Task: estimate the r2SCAN+rVV10 result for the random-alloy phase of Rh0.125Ge0.875Se (Pnma, No. 62) (remark: The cell didn't keep the structure that is given, since its layers have bonded to each other (one Rh-Se contact between them has closed from 3.13 to 2.43 Å), so its values are those of a distorted form).
Answer: mean Ge–Se bond distance in the given structure 2.56 Å and mean Rh–Se bond distance in the given structure 2.59 Å